Computed values

According to DFT-PBEsol, Zn2Ba2Ge in C2/c (remark: doubtful: the cells may differ in a second way, such as a distortion that only some of them made, so their differences needn't come from the stated change) has an arithmetic mean of the Voigt and Reuss shear moduli of 11.30 GPa and a modulus of elasticity (Hill average) of 30.34 GPa.
According to PET-OMAD-S+D3(BJ) (machine-learned potential), ScSeCl in Pmmn (at the lattice parameters of ScSCl) has an arithmetic mean of the Voigt and Reuss shear moduli of 27.08 GPa, a modulus of elasticity (Hill average) of 69.95 GPa and a ν_VRH of 0.291.
According to SevenNet-l3i5 (machine-learned potential), SnNiAu2 in P4/mmm has an arithmetic mean of the Voigt and Reuss shear moduli of 12.72 GPa, a modulus of elasticity (Hill average) of 36.92 GPa, a C11 of 146.2 GPa, a C12 of 109.3 GPa, a C13 of 117.3 GPa and a C33 of 150.7 GPa.
According to PET-OMat-S (machine-learned potential), Al4CoNi in P3m1 has an arithmetic mean of the Voigt and Reuss shear moduli of 51.89 GPa, a modulus of elasticity (Hill average) of 135.1 GPa, a C11 of 174.7 GPa, a C12 of 88.67 GPa, a C13 of 71.10 GPa and a C33 of 213.3 GPa.
At the PET-OMat-S (machine-learned potential) level, Al3ReTi2Sc2 in I-4m2 shows an arithmetic mean of the Voigt and Reuss shear moduli of 49.02 GPa, a modulus of elasticity (Hill average) of 128.4 GPa, a C11 of 222.5 GPa, a C12 of 23.00 GPa, a C13 of 96.89 GPa and a C33 of 137.2 GPa.
According to MACE-MPA-0 (machine-learned potential), Al6CuAgIr2 in P3m1 has an arithmetic mean of the Voigt and Reuss shear moduli of 60.00 GPa, a modulus of elasticity (Hill average) of 155.2 GPa, a C11 of 211.1 GPa, a C12 of 92.74 GPa, a C13 of 72.71 GPa and a C33 of 225.8 GPa.
At the MACE-MPA-0 (machine-learned potential) level, Mo4Cr2Ta3 in P-3m1 shows an arithmetic mean of the Voigt and Reuss shear moduli of 84.09 GPa, a modulus of elasticity (Hill average) of 229.2 GPa, a C11 of 382.8 GPa, a C12 of 206.1 GPa, a C13 of 241.2 GPa and a C33 of 366.8 GPa.
At the MACE-MPA-0 (machine-learned potential) level, Al6Ga2Rh in P-62m shows an arithmetic mean of the Voigt and Reuss shear moduli of 19.30 GPa, a modulus of elasticity (Hill average) of 53.73 GPa, a C11 of 137.2 GPa, a C12 of 80.04 GPa, a C13 of 81.24 GPa and a C33 of 74.62 GPa.
According to MACE-MPA-0 (machine-learned potential), SnCuAgY in F-43m has an arithmetic mean of the Voigt and Reuss shear moduli of 14.23 GPa, a modulus of elasticity (Hill average) of 40.27 GPa, a C11 of 91.53 GPa, a C12 of 72.64 GPa, a C44 of 18.73 GPa and a ν_VRH of 0.415.
At the PET-OMAD-S (machine-learned potential) level, YTi3N4 in P63/mmc (on the lattice of YHf3N4) shows an arithmetic mean of the Voigt and Reuss shear moduli of 97.25 GPa, a modulus of elasticity (Hill average) of 233.4 GPa, a C11 of 269.6 GPa, a C12 of 69.88 GPa, a C13 of 52.94 GPa and a C33 of 277.7 GPa.
At the PET-OMat-S (machine-learned potential) level, RhFe4 in I4/m shows an arithmetic mean of the Voigt and Reuss shear moduli of 79.35 GPa, a modulus of elasticity (Hill average) of 203.2 GPa, a C11 of 255.2 GPa, a C12 of 87.14 GPa, a C13 of 119.0 GPa and a C33 of 226.5 GPa.
At the PET-OMat-S (machine-learned potential) level, TiCoGa2 in Cmcm (on the lattice of ZrCoGa2) shows an arithmetic mean of the Voigt and Reuss shear moduli of 36.25 GPa, a modulus of elasticity (Hill average) of 95.49 GPa, a ν_VRH of 0.317, an aggregate compressional wave velocity V_P of 4.537 km/s, a transverse elastic wave velocity in the polycrystal of 2.349 km/s and an elastic Debye temperature θ_D of 313.6 K.